Simulation summary

formula; symmetry; case; method; lattice strain perpendicular to the (0001) planes [%]
MoSSe; P3m1; -0.75% biaxial strain in the (0001) plane; PBE+D3(BJ); 0.282
hexagonal Ti3Pt3GeSi2; P-62m, hexagonal; -1% isotropic strain within the (0001) plane; r²SCAN; 1.007
trigonal SnC2Si9; P3, trigonal; +1% isotropic strain within the (0001) plane; GGA-PBE; -0.337
trigonal Al2PAs; P3m1, trigonal; +2% isotropic strain within the (0001) plane; LDA; -1.057
trigonal Cd2FeClBr5; P3m1, trigonal; -2.25% isotropic strain within the (0001) plane; rVV10; 2.041
hexagonal WSSe; P-6m2, hexagonal; +2.4% isotropic strain within the (0001) plane; PBE+D3(BJ); -0.886
smithsonite (ZnCO3); R-3c, rhombohedral; +1.5% isotropic strain within the (0001) plane; GGA-PBEsol; -1.533
trigonal MoSeTe; P-3m1, trigonal; +0.5% isotropic strain within the (0001) plane; rev-vdW-DF2; -0.242